Computed values

Calculations on the gas-phase ligand exchange Pt(CH3)2(cod) + SiH2Cl2 → Pt(CH3)(cod)Cl + SiH2ClCH3 (cod: 1,5-cyclooctadiene) with PW6B95-D3(BJ)//ωB97X-D3(BJ) (remark: not checked against measurements; part of the path wasn't followed, so the barrier may be higher) yield a ΔH‡ (298 K, singlet path, vs. separated reactants) of 102.0 kJ mol⁻¹. Calculations on Mg on Si's site next to interstitial O in β-Si3N4 (P63/m) (in its lowest form at each charge) with DD-r²SCAN (remark: the supercell may bias an open shell's anisotropy; not checked against measurements) yield a ∂E^f/∂ε_biax, (001) plane, tensile ε > 0, q = -1, EF = VBM of -262 meV/%, a lowest slope of formation energy vs. tensile strain among defect orientations, uniaxial stress along [100], charge -1, Fermi level at the valence band maximum of -103 meV/% and a formation energy change per unit tensile strain under [100] uniaxial stress, highest value over orientations, q = -1, EF at the valence band maximum of -56 meV/%. With ωB97M-V/SMD//B3LYP-D4, we obtain for the second transition state in the aqueous cleavage of the Si-O bond of Si(OH)3-OSiH3 (a cluster model of SiO2) by H2PO4⁻ (3 further explicit waters, etchant at 1 mol/L, associative path; at this point: H transfer) a Wiberg bond index (WBI) for the Si-O bond to the departing group of 0.39, a net atomic charge of the silicon centre from intrinsic atomic orbitals of 1.87 e and a net atomic charge of the leaving O from IAO population analysis of -0.89 e. With HSE06, we obtain for near-interfacial H_i defect in an a-Al2O3/a-InGa3Zn2O8 stack (1.3 Å from interface 2 in a-InGa3Zn2O8, bonded to 1 O for q = +1 and to 1 Ga + 1 In for q = -1) (remark: one site in one model) an integrated spin density in charge state +1 of 0.00 μ_B, a length of the shortest bond formed by the H atom, with O, charge state +1 of 0.988 angstrom and an IAO-based partial atomic charge on H at total charge +1 of 0.36 e. With transition-state theory on ωB97M-V//r²SCAN+rVV10, we obtain for the reaction [C6H5N]H* + AlMe3 → [C6H5N]AlMe2* + CH4 (AlMe3 = trimethylaluminium) at a full inhibitor layer of aniline (bound by aniline + OH* → C6H6N* + H2O; 4.5 per nm²), less one molecule per cell, on non-crystalline Al2O3 with 7.2 surface OH groups per square nanometer (cell footprint 1.11 nm², gas pressure set to 10 Pa) (remark: not checked against measurements; one patch of a glass that a learned potential made; the slab has a lower form; with estimated vibrations) a log₁₀ of the net reaction rate per surface site (s⁻¹) at 150 °C, side reactions ignored of -3.4, a log₁₀ of the net reaction rate per surface site (s⁻¹) at 250 °C, side reactions ignored of -2.8 and a log₁₀ of the net reaction rate per surface site (s⁻¹) at 350 °C, side reactions ignored of -2.7. With B3LYP-D4/C-PCM, we obtain for the fifth transition state in the aqueous cleavage of the Si-O bond of Si(OH)3-OSn(OH)3 (a cluster model of a silicate of Sn) by H3PO4 (3 further explicit waters, etchant at 1 mol/L, associative path; at this point: Si-O breaks) a d(Si–O) for the bond to the leaving group of 2.227 angstrom and a magnitude of the imaginary vibrational frequency of 97 cm-1. With PBEsol on rescaled r²SCAN geometries, we obtain for a freestanding 1.79 nm thick membrane with (100) surface orientation, made of copper (Cu) (No. 225) (10 ML thick) an electronic density of states at the Fermi energy, N(EF) of 0.301 states/(eV atom). With r²SCAN on HSE06 geometries, we obtain for Sn_Si in low quartz (silicon(IV) oxide) (charge -1, spin 1/2, about C1 symmetry, nucleus: O with 1 Si at 1.58 Å and 1 Sn at 1.98 Å, 1.98 Å from the atom with the most spin) (remark: a lower, rearranged state exists) an oxygen-17 quadrupole coupling constant (QCC) of -4.38 MHz and a Voronoi spin population of the atom of 0.040 electrons. Calculations on a Ge_Si-Li_i pair in diamond cubic elemental silicon (No. 227) (charge +1, atom: Si with 3 Si at 2.35 to 2.39 Å, 1 Ge at 2.44 Å and 1 Li at 2.76 Å, 2.4 Å from the defect) with r²SCAN ΔSCF (remark: such values missed their lab check; one k-point can split like atoms by about 0.3 eV; the frozen core may make Si's shifts 10 to 20% too large) yield a Si 2p core-level shift relative to the perfect crystal of 0.44 eV, an initial-state term of ΔEB(Si 2p) (defective minus perfect crystal) of 0.49 eV and a final-state contribution to the Si 2p core-level shift relative to the perfect crystal of -0.05 eV. Calculations on one Co atom on a perfect InSe monolayer without a substrate with r²SCAN+rVV10 (remark: this method missed its lab check) yield a binding energy at the global-minimum site with respect to the free atom, positive if bound of 3.04 eV, a transition-state energy for penetration relative to the free atom of -1.79 eV, a formation energy at the most stable site, referenced to bulk Co of 1.85 eV and a transition-state energy for passing through the sheet, relative to bulk Co of 3.11 eV. With transition-state theory on rev-vdW-DF2//r²SCAN+rVV10, we obtain for the reaction [C4H9O3P]H* + Ru(EtCp)2 → [C4H9O3P]Ru(EtCp)* + EtCpH (Ru(EtCp)2 = bis(ethylcyclopentadienyl)ruthenium) at a full inhibitor layer of butylphosphonic acid (bound by BuPO3H2 + OH* → PC4H10O3* + H2O; 3.3 per nm²), less one molecule per cell, on non-crystalline HfO2 with 6.7 surface OH groups per square nanometer (cell footprint 1.19 nm², gas pressure set to 10 Pa) (remark: not checked against measurements; from a constrained structure, not a true saddle; one patch of a glass that a learned potential made; with estimated vibrations) a log₁₀ of the net reaction rate per surface site (s⁻¹) at 150 °C, side reactions ignored of -22.5, a log₁₀ of the net reaction rate per surface site (s⁻¹) at 250 °C, side reactions ignored of -18.4 and a log₁₀ of the net reaction rate per surface site (s⁻¹) at 350 °C, side reactions ignored of -15.8. Calculations on gaseous RuI4 (name: ruthenium tetraiodide) with binary-encounter-Bethe (BEB) theory on Hartree-Fock orbitals with an ωB97M-V threshold (remark: not checked against measurements; its ionization threshold is unsure; Hartree-Fock's electronic state may differ from DFT's) yield a σ_ion (total, electron impact, 10 eV) of 0.658 Å², a σ_ion (total, electron impact, 12 eV) of 2.77 Å², a σ_ion (total, electron impact, 15 eV) of 7.32 Å², a σ_ion (total, electron impact, 20 eV) of 13.6 Å², a σ_ion (total, electron impact, 30 eV) of 20.6 Å² and a σ_ion (total, electron impact, 50 eV) of 24.7 Å². With rev-vdW-DF2//r²SCAN+rVV10, we obtain for the reaction Hf(OtBu)4 → Hf(OtBu)3* + OtBu* (Hf(OtBu)4 = tetrakis(tert-butoxo)hafnium) at a full inhibitor layer of butanal (bound by butanal → C4H7O* + ½ H2; 4.0 per nm²), less one molecule per cell, on bare W(110) (1.48 nm² cell) (remark: not checked against measurements) an E(adsorbed products) − E(separated reactants) of 0.49 eV. Calculations on an F atom (in F3S; bonded to S; F-S 1.59 Å; one of 2 alike) of reacted SF6 (split into F3S (on Si) and 3 × F (on Ti)) on bare C54-TiSi2(001) (coverage 0.64 per nm²) with r²SCAN ΔSCF on r²SCAN+rVV10 geometries (remark: its lab check passed, but had no case like this; the thin slab distorts; the surface is metastable, as it has a lower form; other products may be lower) yield a F 1s core-level binding energy relative to EF (calibrated against one experimental peak) of 686.38 eV. With r²SCAN+rVV10, we obtain for a 5-atom Mo cluster on Al(111) (remark: this method missed its lab check; reactions weren't searched for, so a lower one may exist) an energy difference E(surface bonds broken) − E(lowest intact form) of -2.43 eV. Calculations on the dissociation of OsH⁺ into Os and H⁺ in the gas phase with ωB97M-V//ωB97X-D3(BJ) (remark: not checked against measurements) yield a dissociation energy at 0 K of 7.70 eV. With binary-encounter-Bethe (BEB) theory on Hartree-Fock orbitals with an ωB97M-V threshold, we obtain for gaseous Sc(MeCp) (name: (methylcyclopentadienyl)scandium) (remark: not checked against measurements; Hartree-Fock's electronic state may differ from DFT's) a peak total electron-impact ionisation cross-section of 18.2 Å² and an electron energy at the ionization cross section maximum of 66 eV. Calculations on bcc Mo(100) roughened by a compact island of about half a monolayer of its own atoms (159 Å² surface cell) with r²SCAN (remark: not checked against measurements; the bare face reconstructs in this cell) yield a fraction of reflected electrons with conserved in-plane wavevector of 0.38 and a R_inter (fraction of electrons reflected into another band) of 0.43. Calculations on a Zn atom (bonded to 4 O; 3.67 Å from the defect) at an O vacancy (charge +2; the missing O was bonded to 1 In and 1 Ga; nearest metals In at 2.4 Å, Ga at 2.5 Å, In at 3.0 Å, Ga at 3.3 Å and Zn at 3.3 Å) in low-density non-crystalline InGaZnO4 (mass density 4.75 g/cm³) with LAK on r²SCAN geometries (remark: such values missed their lab check; a learned potential made the glass; includes a lasting rearrangement of the glass) yield a C_Q (e²qQ/h) of ⁶⁷Zn of 19.3 MHz. With harmonic transition-state theory on rev-vdW-DF2, we obtain for the reaction cyclo[CH2CH2CHCHCH]* → CpH* + H* on Mo/N-terminated β-Mo2N(001) (remark: this method missed its lab check on barriers) a log10 of the rate constant of the forward reaction in s⁻¹ at 200 °C of 10.3, a log10 of the rate constant of the forward reaction in s⁻¹ at 300 °C of 10.8, a log10 of the rate constant of the forward reaction in s⁻¹ at 400 °C of 11.2 and a log10 of the reverse rate coefficient in s⁻¹ per surface site at 300 °C, for unit coverages of the reacting species of 6.2. With HSE06, we obtain for monoclinic (P21/c) HfO2 with La on 12.5% of the cation sites, Ce on 6.25% of the cation sites and compensating vacancies on 3.12% of the O sites (stress-free, one quasi-random Hf26La4Ce2O62 cell) (remark: not checked against measurements) an average ion-clamped dielectric constant ε∞ of 4.29. Calculations on V replacing Si at the coherent twin interface with (111) twin plane in carborundum (SiC) (No. 216) (rotational twin, defect charge q = +1) with r²SCAN yield a vanadium Bader net charge at the nearest site to the fault plane of 1.70 e, a distance between vanadium and its closest atom, for V on the site nearest the fault plane of 1.906 angstrom, a Q_Bader(V), far from the fault of 1.70 e and a nearest-neighbor distance of V far from the fault of 1.92 angstrom. With transition-state theory on optB88-vdW//r²SCAN+rVV10, we obtain for the reaction O-[C3H9Si]* + Ru(EtCp)2 → O-Ru(EtCp)* + [C3H9Si]EtCp (Ru(EtCp)2 = bis(ethylcyclopentadienyl)ruthenium) at a full inhibitor layer of (dimethylamino)trimethylsilane (bound by SiMe3(NMe2) + H* → SiC3H9* + C2H7N; 3.4 per nm²) on amorphous TiO2 with 4.1 OH per nm² (1.46 nm² cell, gas at 10 Pa) (remark: not checked against measurements; a higher saddle may lie on the way; one patch of a glass that a learned potential made; with estimated vibrations) an activation energy for reaction out of the adsorbed state from the Arrhenius equation at 250 °C of 3.95 eV, a log10 of the first-order rate constant for reaction of the adsorbed species, in s⁻¹, at 250 °C of -25.3, a log10 kr (reverse reaction, kr in s⁻¹) at 250 °C of 4.3 and a decadic logarithm of the reaction probability per incident molecule at 250 °C of -35.3. With ωB97M-V/C-PCM//B3LYP-D4, we obtain for the splitting by HF2⁻ dissolved in water of the Si-Si bond between adjacent SiH2 units of the ring SiH2(SiH2)3 (a cluster standing in for amorphous silicon) (plus 3 explicit H2O, etchant conc. 1 M, proceeding associatively) (remark: this method missed its lab check; the change with temperature is unreliable) a lg(k/s⁻¹) per bond from Eyring theory at 80 °C and c(etchant) = 1 mol/L of 3.2. With r²SCAN ΔSCF on r²SCAN+rVV10 geometries, we obtain for a C atom (bonded to 3 H and N; one of 2 alike) of intact adsorbed SiMe3(NMe2) on hydroxylated monoclinic ZrO2(-111), with 4.5 bridging OH per nm² (coverage 0.75 per nm²) (remark: not checked against measurements; a bond of the surface opens) a ΔBE(C 1s) vs. C bonded to 3 H and 1 N in Me3SiNMe2(g) of -1.11 eV, an initial-state component of the C 1s chemical shift with respect to C with one N and 3 H neighbours in N,N-dimethyltrimethylsilylamine vapour of 0.22 eV and a final-state (relaxation) part of the C 1s binding-energy shift vs C bound to 3 H and one N in gaseous (dimethylamino)trimethylsilane of -1.33 eV. With ωB97M-V//ωB97X-D3(BJ), we obtain for dissociative electron ionisation of an isolated ZrF2Cl molecule giving neutral ZrF2, Cl⁺ and 2 outgoing electrons (remark: not checked against measurements; a ground state's spin is unsure) an Eth (thermochemical, 0 K) of 18.39 eV. With HSE06, we obtain for N_O in zirconium(IV) silicate (ZrSiO4) (No. 141) (most favourable atomic arrangement for each defect charge) (remark: the supercell may bias an open shell's anisotropy; not checked against measurements) a lowest eigenvalue of the elastic dipole tensor in charge state 0 (positive for lattice expansion) of 1.3 eV, an intermediate principal elastic dipole component, charge 0 (sign convention: positive = expansive) of 3.6 eV and a largest eigenvalue of the defect force-dipole tensor at charge 0 (positive when the defect expands the lattice) of 6.7 eV. Calculations on the titanium–palladium neutral-atom pair in isolation (zero of energy at infinitely separated atoms, lowest electronic state obtained) with scalar-relativistic LDA (remark: not checked against measurements) yield an interaction potential at an internuclear distance of 0.25 Å of 10361.3 eV, an interaction potential at an internuclear distance of 0.3 Å of 6818.2 eV, an interaction potential at an internuclear distance of 0.35 Å of 4567.8 eV, an interaction potential at an internuclear distance of 0.4 Å of 3190.2 eV, an interaction potential at an internuclear distance of 0.45 Å of 2295.8 eV and an interaction potential at an internuclear distance of 0.5 Å of 1693.0 eV. Calculations on interstitial N in BN (F-43m) (charge 0, spin 1/2, about D2 symmetry, nucleus: B with 4 N at 1.53 to 1.57 Å, 3.58 Å from the atom with the most spin, mean of 4 alike) with DD-PBE0 on HSE06 geometries yield an isotropic ¹¹B hyperfine coupling constant of 6.67 MHz, an axial part b of the boron-11 hyperfine tensor (where A∥ = a + 2b) of 1.14 MHz, a nuclear quadrupole coupling constant of ¹¹B of 0.20 MHz and a Voronoi spin population of the atom of 0.008 electrons. With rev-vdW-DF2, we obtain for 1L-SnSe2 on polar 1L-Ga2Se3 (α-In2Se3 type) (1×1 SnSe2 on the octahedral side of a 1×1 polar layer, the latter strained to match with its dipole pointing away from the interface) (remark: not checked against measurements) a vacuum-aligned VBM (upper-side vacuum) of -6.146 eV and a CB edge position vs. top vacuum level of -5.432 eV. Calculations on the gas-phase dissociation InCl3(NMe3)⁻ → InCl2(NMe3)⁻ + Cl with ωB97M-V//ωB97X-D3(BJ) (remark: not checked against measurements) yield a dissociation energy at 0 K of 2.81 eV. With r²SCAN+rVV10, we obtain for P42/nmc tetragonal HfO2:(Sc,F), Sc on 3.12% of cation sites, F on 1.56% of anion sites (cell and ions relaxed to zero stress, single Hf31ScO63F SQS cell) (remark: this method missed its lab check) a ΔE relative to the polar Pca2_1 phase of 83.2 meV per formula unit.